Computed values

| formula | symmetry | case | method | result |
|---|---|---|---|---|
| rubidium copper silver phosphide Rb₄CuAgP₂ | No. 8 | - | DFT-PBEsol | cell volume per atom 29 A^3/atom |
| Cd5SnSe4Te2 | Pmm2 | - | PET-MAD-S 1.6 (machine-learned potential) | heat of formation -0.4 eV/atom |
| WNi₇ intermetallic | No. 187 | - | PBEsol+DMFT | computed bandgap 0.0 eV |
| lithium lanthanum ruthenium oxide LiLa₂RuO₆ | No. 12 | (001) in-plane biaxial strain of -2.4% | DFT-r2SCAN | magnetic moment per atom 0.3 μ_B/atom |
| TiIrCuIn intermetallic | No. 216 | - | DFT-r2SCAN | c44 69.61 GPa; Poisson's ratio (Hill) 0.404 |
| CaSbAsO₆ | No. 162 | - | AM05 | computed bandgap 3.0 eV |
| strontium zirconium oxide Sr₄Zr₄O₁₁ | No. 38 | - | DFT-PBEsol | strong-absorption onset (α = 10 μm⁻¹) 2.994 eV; optical reflectivity at a wavelength of 589 nm 15.06 %; refractive index at 589 nm 2.241; absorption index k at 589 nm 0.222; refractive index at 193 nm 2.172; absorption index k at 193 nm 1.311 |
| strontium ruthenium oxide SrRuO₃ | No. 186 | - | DFT-r2SCAN | heat of formation -1.9 eV/atom |
| CePt₄In intermetallic | No. 216 | (001) in-plane biaxial strain of +2% | DFT-PBEsol | average DOS within approximately ±0.2 eV of the Fermi level 0.827 states/eV per atom; energy difference ΔE with respect to the unstrained lattice 10.20 meV/atom; mean biaxial stress (tension positive) 4.296 GPa |
| B₅AlP₅As | No. 156 | +3% uniaxial deformation along [112̄0] | DFT-r2SCAN | strain averaged over the two transverse directions -0.374 % |
| silver cadmium aluminum sulfide AgCd₂AlS₄ | No. 40 | - | SevenNet-0 (machine-learned potential) | bulk modulus 47 GPa |
| platinum copper phosphide Pt₅CuP | No. 123 | using the Pt₅AgP cell parameters | DFT (LDA) | average DOS within approximately ±0.2 eV of the Fermi level 0.787 states/eV per atom |